{"formula": "Ag₃P₁₁", "sg": "No. 8", "xc": "r²SCAN + SOC", "remark": "The undoped crystal's own electrons and holes change the coefficient by 10 μV/K or more up to 10¹⁸ per cm³ at 900 K, and the second set's often at heavier doping and lower temperature too. Those values hang on the gap, and on giving electrons and holes the same relaxation time. r2SCAN usually makes a gap too narrow. HSE06 gives these bands a gap of 1.44 eV", "undoped conductivity over relaxation time (600 K) [×10¹⁸ per Ω m s]": 0.00056, "undoped conductivity over relaxation time (900 K) [×10¹⁸ per Ω m s]": 0.021}